Simulation summary

Compound, Symmetry, Method, Remark, Result
GaAlAs2, P3m1, PBE, without LO-TO splitting, maximum zone-center phonon frequency (no LO-TO splitting) 345 cm-1
V2S3Se, P3m1, r2SCAN, -, electronic density of states near the Fermi level (within about 0.4 eV) 0.239 states/eV per atom; spin polarisation of the electronic states near the Fermi level -24.32 %; largest on-site spin moment 0.933 μ_B